Simulation summary

bixbyite yttrium(III) oxide, Y-site Cu (Cu_Y), charge -2, on the Y site with 6 O at 2.25 to 2.33 Å / DFT (r2SCAN) (remark: such values missed their lab check, which had only other elements) / initial-state Y 3d core-level binding-energy shift relative to the perfect crystal, averaged over 2 atoms 3.3 Å from the defect center -0.53 eV / ΔEB(Y 3d) w.r.t. perfect bulk (initial-state approx., 1 atom, 3.5 Å from defect center) -0.61 eV / initial-state Y 3d core-level binding-energy shift relative to the perfect crystal (single atom 3.6 Å from the defect center, lower value of the 2 inequivalent sites at that distance) -0.70 eV / initial-state Y 3d core-level binding energy shift relative to the pristine crystal, averaged over 2 atoms at 3.6 Å from the defect center (higher value of 2 inequivalent site types at that distance) -0.47 eV / ΔEB(Y 3d) w.r.t. perfect bulk (initial-state approx., 1 atom, 3.8 Å from defect center) -0.85 eV / ΔEB(Y 3d) w.r.t. perfect bulk (initial-state approx., 1 atom, 4.0 Å from defect center) -0.74 eV